| compound | symmetry | case | measured | theory | calculated band gap [eV] |
|---|---|---|---|---|---|
| ScZrIn | Cmcm | - | - | HISS | 0.00 |
| NiCu3Mg2 | P-3m1 | same cell size and shape as NiCu3Al2 | - | PBEsol | 0.00 |
| Cu2CdSnSe3Te | Cm | under biaxial strain of -0.5% in the (010) plane | - | PBEsol | 0.00 |
| zirconium trisulphide | P2_1/m | +1.5% strain applied along the [100] axis | unstrained ZrS3 (monoclinic, P21/m): optical gap 2.17 eV (single crystal, optical transmission) | LC-ωPBE | 6.86 |
| K2InH5 | P4/mmm | - | - | PBEsol | 1.03 |
| MgAgSe2O6 | C2/m | uniaxially strained by +2.4% along [100], zero transverse strain | - | HSE12 | 0.00 |
| SrAgIn | Imm2 | under biaxial strain of -0.75% in the (001) plane | - | HSE06 | 0.00 |
| SrLaAgCu | F-43m | same cell size and shape as CaLaAgCu | - | r2SCAN | 0.00 |
| MgYScPt2 | F222 | - | - | r2SCAN+SOC | 0.00 |
| ordered CdS0.25Te0.75 | Amm2 | - | - | HSE06 | 1.10 |
| TlInCl3 | R3 | under biaxial strain of +0.75% in the (0001) plane | - | v2-sregTM | 2.08 |
| TiRh2Zn | Fm-3m | - | - | HSEsol+SOC | 0.00 |